DFT results

| Compound | Symmetry | System | Theory | Remark | Result |
|---|---|---|---|---|---|
| Cu5O2(AsO4)2 | P-1 | temperature: 300 | r²SCAN+U | without scattering by spins | lattice thermal conductivity along the most conductive direction at 300 K (BTE, r2SCAN+U) 3.66 W/(m·K); r2SCAN+U BTE mean phonon thermal conductivity at 300 K neglecting phonon-isotope scattering 2.46 W/(m·K); lattice thermal conductivity along the a axis at 300 K from the Boltzmann transport equation with r2SCAN+U 1.73 W/(m·K); lattice thermal conductivity along the b axis at 300 K (BTE, r2SCAN+U) 2.68 W/(m·K); κL along c at 300 K (r2SCAN+U, phonon BTE) 2.34 W/(m·K) |
| TiV2O4 | Cmmm | temperature: 300 | r²SCAN+U | without scattering by spins | lattice thermal conductivity along the most conductive direction at 300 K (BTE, r2SCAN+U) 21.43 W/(m·K); r2SCAN+U BTE mean phonon thermal conductivity at 300 K neglecting phonon-isotope scattering 13.70 W/(m·K); lattice thermal conductivity along the a axis at 300 K from the Boltzmann transport equation with r2SCAN+U 10.78 W/(m·K); lattice thermal conductivity along the b axis at 300 K (BTE, r2SCAN+U) 8.73 W/(m·K); κL along c at 300 K (r2SCAN+U, phonon BTE) 21.43 W/(m·K) |
| Ga2VO4 | P4122 | temperature: 300, grain: 50 | r²SCAN+U | without scattering by spins | lattice thermal conductivity along the most conductive direction at 300 K (BTE, r2SCAN+U) 27.20 W/(m·K); r2SCAN+U BTE mean phonon thermal conductivity at 300 K neglecting phonon-isotope scattering 27.00 W/(m·K); lattice thermal conductivity along the a axis at 300 K from the Boltzmann transport equation with r2SCAN+U 26.57 W/(m·K); lattice thermal conductivity along the b axis at 300 K (BTE, r2SCAN+U) 26.57 W/(m·K); κL along c at 300 K (r2SCAN+U, phonon BTE) 27.20 W/(m·K) |
| RhBr3 | Pnma | - | r²SCAN+U+rVV10 | - | lattice thermal conductivity along the most conductive direction at 300 K (BTE, r2SCAN+U) 14.43 W/(m·K) |
| PbCuAsO4 | P-1 | - | r²SCAN+U+rVV10 | - | lattice thermal conductivity along the most conductive direction at 300 K (BTE, r2SCAN+U) 2.60 W/(m·K) |
| Na2Ni3O5 | P-1 | temperature: 300 | r²SCAN+U | without scattering by electrons or spins | lattice thermal conductivity along the most conductive direction at 300 K (BTE, r2SCAN+U) 4.49 W/(m·K); r2SCAN+U BTE mean phonon thermal conductivity at 300 K neglecting phonon-isotope scattering 3.86 W/(m·K); lattice thermal conductivity along the a axis at 300 K from the Boltzmann transport equation with r2SCAN+U 3.89 W/(m·K); lattice thermal conductivity along the b axis at 300 K (BTE, r2SCAN+U) 3.86 W/(m·K); κL along c at 300 K (r2SCAN+U, phonon BTE) 3.86 W/(m·K) |
| CrTa2O6 | P21/c | temperature: 300 | r²SCAN+U | without scattering by spins | lattice thermal conductivity along the most conductive direction at 300 K (BTE, r2SCAN+U) 4.40 W/(m·K); r2SCAN+U BTE mean phonon thermal conductivity at 300 K neglecting phonon-isotope scattering 3.97 W/(m·K); lattice thermal conductivity along the a axis at 300 K from the Boltzmann transport equation with r2SCAN+U 4.21 W/(m·K); lattice thermal conductivity along the b axis at 300 K (BTE, r2SCAN+U) 4.25 W/(m·K); κL along c at 300 K (r2SCAN+U, phonon BTE) 3.41 W/(m·K) |
| Mg3WO6 | R-3 | temperature: 300 | r²SCAN+U | - | lattice thermal conductivity along the most conductive direction at 300 K (BTE, r2SCAN+U) 3.85 W/(m·K); r2SCAN+U BTE mean phonon thermal conductivity at 300 K neglecting phonon-isotope scattering 3.72 W/(m·K); relative weight of four-phonon processes in the scattering of heat-conducting phonons at 300 K (r2SCAN+U Boltzmann transport) 7.0 %; mean free path at which the normalized cumulative κph reaches 0.5 at 300 K in r²SCAN+U BTE calculations 30.1 nm; lattice thermal conductivity along the a axis at 300 K from the Boltzmann transport equation with r2SCAN+U 3.85 W/(m·K); lattice thermal conductivity along the b axis at 300 K (BTE, r2SCAN+U) 3.85 W/(m·K) |
| Ni5O8 | R-3m | temperature: 300 | r²SCAN+U | without scattering by spins | lattice thermal conductivity along the most conductive direction at 300 K (BTE, r2SCAN+U) 39.01 W/(m·K); r2SCAN+U BTE mean phonon thermal conductivity at 300 K neglecting phonon-isotope scattering 31.34 W/(m·K); lattice thermal conductivity along the a axis at 300 K from the Boltzmann transport equation with r2SCAN+U 39.01 W/(m·K); lattice thermal conductivity along the b axis at 300 K (BTE, r2SCAN+U) 39.01 W/(m·K); κL along c at 300 K (r2SCAN+U, phonon BTE) 12.63 W/(m·K) |
| Mg2VO3 | I4/mmm | temperature: 300 | r²SCAN+U | without scattering by spins | lattice thermal conductivity along the most conductive direction at 300 K (BTE, r2SCAN+U) 40.36 W/(m·K); r2SCAN+U BTE mean phonon thermal conductivity at 300 K neglecting phonon-isotope scattering 36.12 W/(m·K); lattice thermal conductivity along the a axis at 300 K from the Boltzmann transport equation with r2SCAN+U 40.36 W/(m·K); lattice thermal conductivity along the b axis at 300 K (BTE, r2SCAN+U) 40.36 W/(m·K); κL along c at 300 K (r2SCAN+U, phonon BTE) 23.08 W/(m·K) |
| Mn2VO5 | Pnma | temperature: 300, grain: 50 | r²SCAN+U | without scattering by spins | lattice thermal conductivity along the most conductive direction at 300 K (BTE, r2SCAN+U) 3.22 W/(m·K); r2SCAN+U BTE mean phonon thermal conductivity at 300 K neglecting phonon-isotope scattering 2.63 W/(m·K); lattice thermal conductivity along the a axis at 300 K from the Boltzmann transport equation with r2SCAN+U 2.44 W/(m·K); lattice thermal conductivity along the b axis at 300 K (BTE, r2SCAN+U) 3.22 W/(m·K); κL along c at 300 K (r2SCAN+U, phonon BTE) 2.22 W/(m·K) |
| Mg2MnF6 | P42/mnm | temperature: 300, grain: 20 | r²SCAN+U+rVV10 | without scattering by spins | lattice thermal conductivity along the most conductive direction at 300 K (BTE, r2SCAN+U) 9.67 W/(m·K); r2SCAN+U BTE mean phonon thermal conductivity at 300 K neglecting phonon-isotope scattering 8.73 W/(m·K); lattice thermal conductivity along the a axis at 300 K from the Boltzmann transport equation with r2SCAN+U 8.16 W/(m·K); lattice thermal conductivity along the b axis at 300 K (BTE, r2SCAN+U) 8.16 W/(m·K); κL along c at 300 K (r2SCAN+U, phonon BTE) 9.67 W/(m·K) |
| GdBi3O4Cl4 | P4mm | temperature: 300 | r²SCAN+U+rVV10 | without scattering by spins | lattice thermal conductivity along the most conductive direction at 300 K (BTE, r2SCAN+U) 4.51 W/(m·K); r2SCAN+U BTE mean phonon thermal conductivity at 300 K neglecting phonon-isotope scattering 3.34 W/(m·K); lattice thermal conductivity along the a axis at 300 K from the Boltzmann transport equation with r2SCAN+U 4.51 W/(m·K); lattice thermal conductivity along the b axis at 300 K (BTE, r2SCAN+U) 4.51 W/(m·K); κL along c at 300 K (r2SCAN+U, phonon BTE) 0.91 W/(m·K) |
| Li4Ni3Ti3Sb2O16 | C2 | temperature: 300, grain: 50 | r²SCAN+U | without scattering by spins | lattice thermal conductivity along the most conductive direction at 300 K (BTE, r2SCAN+U) 8.53 W/(m·K); r2SCAN+U BTE mean phonon thermal conductivity at 300 K neglecting phonon-isotope scattering 6.95 W/(m·K); lattice thermal conductivity along the a axis at 300 K from the Boltzmann transport equation with r2SCAN+U 7.06 W/(m·K); lattice thermal conductivity along the b axis at 300 K (BTE, r2SCAN+U) 8.53 W/(m·K); κL along c at 300 K (r2SCAN+U, phonon BTE) 5.24 W/(m·K) |
| SnVO4 | I41md | temperature: 300 | r²SCAN+U | without scattering by spins | lattice thermal conductivity along the most conductive direction at 300 K (BTE, r2SCAN+U) 4.99 W/(m·K); r2SCAN+U BTE mean phonon thermal conductivity at 300 K neglecting phonon-isotope scattering 4.84 W/(m·K); lattice thermal conductivity along the a axis at 300 K from the Boltzmann transport equation with r2SCAN+U 4.73 W/(m·K); lattice thermal conductivity along the b axis at 300 K (BTE, r2SCAN+U) 4.73 W/(m·K); κL along c at 300 K (r2SCAN+U, phonon BTE) 4.99 W/(m·K) |
| dilithium tungstate | Fd-3m | temperature: 300 | r²SCAN+U | - | lattice thermal conductivity along the most conductive direction at 300 K (BTE, r2SCAN+U) 1.93 W/(m·K); r2SCAN+U BTE mean phonon thermal conductivity at 300 K neglecting phonon-isotope scattering 1.95 W/(m·K); relative weight of four-phonon processes in the scattering of heat-conducting phonons at 300 K (r2SCAN+U Boltzmann transport) 17.6 %; mean free path at which the normalized cumulative κph reaches 0.5 at 300 K in r²SCAN+U BTE calculations 4.1 nm; lattice thermal conductivity along the a axis at 300 K from the Boltzmann transport equation with r2SCAN+U 1.93 W/(m·K); lattice thermal conductivity along the b axis at 300 K (BTE, r2SCAN+U) 1.93 W/(m·K) |
| La2FeAlO6 | P21/c | temperature: 300 | r²SCAN+U | without scattering by spins | lattice thermal conductivity along the most conductive direction at 300 K (BTE, r2SCAN+U) 4.93 W/(m·K); r2SCAN+U BTE mean phonon thermal conductivity at 300 K neglecting phonon-isotope scattering 4.39 W/(m·K); lattice thermal conductivity along the a axis at 300 K from the Boltzmann transport equation with r2SCAN+U 4.93 W/(m·K); lattice thermal conductivity along the b axis at 300 K (BTE, r2SCAN+U) 4.76 W/(m·K); κL along c at 300 K (r2SCAN+U, phonon BTE) 3.48 W/(m·K) |
| Gd3CuO6 | P-1 | temperature: 300 | r²SCAN+U | without scattering by spins | lattice thermal conductivity along the most conductive direction at 300 K (BTE, r2SCAN+U) 4.02 W/(m·K); r2SCAN+U BTE mean phonon thermal conductivity at 300 K neglecting phonon-isotope scattering 3.65 W/(m·K); lattice thermal conductivity along the a axis at 300 K from the Boltzmann transport equation with r2SCAN+U 3.95 W/(m·K); lattice thermal conductivity along the b axis at 300 K (BTE, r2SCAN+U) 3.92 W/(m·K); κL along c at 300 K (r2SCAN+U, phonon BTE) 3.12 W/(m·K) |
| MgVO3 | P-1 | temperature: 300, grain: 50 | r²SCAN+U | without scattering by spins | lattice thermal conductivity along the most conductive direction at 300 K (BTE, r2SCAN+U) 12.77 W/(m·K); r2SCAN+U BTE mean phonon thermal conductivity at 300 K neglecting phonon-isotope scattering 11.47 W/(m·K); lattice thermal conductivity along the a axis at 300 K from the Boltzmann transport equation with r2SCAN+U 10.75 W/(m·K); lattice thermal conductivity along the b axis at 300 K (BTE, r2SCAN+U) 11.17 W/(m·K); κL along c at 300 K (r2SCAN+U, phonon BTE) 11.10 W/(m·K) |